Calculated properties

Compound; Symmetry; Case; Method; Result
Pt2Al3; P-3m1; -0.5% uniaxial strain along [0001]; LDA; electronic density of states near the Fermi level (within about 0.2 eV) 0.174 states/eV per atom
ZrGa3; I4/mmm, tetragonal; -; optB88-vdW; "electronic density of states near the Fermi level (within about 0.2 eV) 0.292 states/eV per atom; mean Fermi velocity ⟨vF⟩ 7.257 10⁵ m/s"